Computed values

one H substituting for O in amorphous In-Ga-Zn oxide (In:Ga:Zn = 1:3:6), total charge +1, H lying 2.92 Å from the closest O and forming bonds of 1.77, 1.84 and 1.84 Å to Zn by r2SCAN (remark: a learned potential made the glass; this method's wavenumbers just missed their lab check) → highest H vibrational frequency in the harmonic approximation 1204 cm⁻¹, Bader charge of H -0.47 e
an O vacancy holding one H in amorphous Ga-Zn oxide (Ga:Zn = 1:2), charge -1, with H bonded to Ga at 1.55 Å, and 2.77 Å from the nearest O by r2SCAN (remark: a learned potential made the glass; this method's wavenumbers just missed their lab check) → highest H vibrational frequency in the harmonic approximation 1960 cm⁻¹, Bader charge of H -0.38 e
interstitial H in amorphous In-Ga-Zn-O with an In:Ga:Zn atomic ratio of 5:1:3, charge state -1, H bonded to two In atoms (1.96 and 1.96 Å), closest O 2.57 Å away from H by r2SCAN (remark: a learned potential made the glass; this method's wavenumbers just missed their lab check) → highest H vibrational frequency in the harmonic approximation 1376 cm⁻¹, Bader charge of H -0.49 e
interstitial H in amorphous Ga-Zn oxide (Ga:Zn = 5:1), charge -1, with H bonded to Ga at 1.62 Å, and 2.43 Å from the nearest O by r2SCAN (remark: a learned potential made the glass; this method's wavenumbers just missed their lab check) → highest H vibrational frequency in the harmonic approximation 1704 cm⁻¹, Bader charge of H -0.47 e
H interstitial in amorphous In-Ga-O (In:Ga = 1:2), charge state -1, H bonded to two In atoms (1.87 and 1.88 Å), closest O 2.47 Å away from H by r2SCAN (remark: a learned potential made the glass; this method's wavenumbers just missed their lab check) → highest H vibrational frequency in the harmonic approximation 1655 cm⁻¹, Bader charge of H -0.46 e
V_O containing one H in a-InGaZnO₄, one H–Ga bond (1.61 Å) and one H–Zn bond (2.02 Å), first O neighbour of H at 2.74 Å, defect in the -1 charge state by r2SCAN (remark: a learned potential made the glass; this method's wavenumbers just missed their lab check) → highest H vibrational frequency in the harmonic approximation 1714 cm⁻¹, Bader charge of H -0.45 e
one H substituting for O in amorphous In-Ga-Zn oxide (In:Ga:Zn = 3:1:1), one H–Zn bond (1.80 Å) and one H–In bond (1.93 Å), first O neighbour of H at 2.59 Å, defect in the -1 charge state by r2SCAN (remark: a learned potential made the glass; this method's wavenumbers just missed their lab check) → highest H vibrational frequency in the harmonic approximation 1348 cm⁻¹, Bader charge of H -0.48 e
interstitial H in amorphous In-Ga-Zn-O with an In:Ga:Zn atomic ratio of 1:1:2, charge state -1, H–Zn bonds 1.67 and 1.86 Å, H–In bond 2.15 Å, shortest H–O distance 2.46 Å by r2SCAN (remark: a learned potential made the glass; this method's wavenumbers just missed their lab check) → highest H vibrational frequency in the harmonic approximation 1464 cm⁻¹, Bader charge of H -0.46 e
interstitial H in amorphous Ga-Zn oxide (Ga:Zn = 1:5), charge -1, with H bonded to Zn at 1.54 Å, Zn at 2.02 Å, and 2.48 Å from the nearest O by r2SCAN (remark: a learned potential made the glass; this method's wavenumbers just missed their lab check) → highest H vibrational frequency in the harmonic approximation 1818 cm⁻¹, Bader charge of H -0.40 e
one H substituting for O in amorphous In-Ga-Zn oxide (In:Ga:Zn = 4:2:3), charge state +1, H bonded to two In atoms (1.86 and 2.05 Å), closest O 2.52 Å away from H by r2SCAN (remark: a learned potential made the glass; this method's wavenumbers just missed their lab check) → highest H vibrational frequency in the harmonic approximation 1459 cm⁻¹, Bader charge of H -0.47 e
one H sitting in an O vacancy of amorphous Ga-Zn oxide having Ga:Zn = 2:1, charge state -1, H bonded to two Ga atoms (1.55 and 1.94 Å), closest O 2.44 Å away from H by r2SCAN (remark: a learned potential made the glass; this method's wavenumbers just missed their lab check) → highest H vibrational frequency in the harmonic approximation 2012 cm⁻¹, Bader charge of H -0.46 e
one H substituting for O in amorphous In-Ga-Zn oxide (In:Ga:Zn = 2:1:3), one H–Ga bond (1.65 Å) and one H–In bond (2.16 Å), first O neighbour of H at 2.73 Å, defect in the +1 charge state by r2SCAN (remark: a learned potential made the glass; this method's wavenumbers just missed their lab check) → highest H vibrational frequency in the harmonic approximation 1571 cm⁻¹, Bader charge of H -0.49 e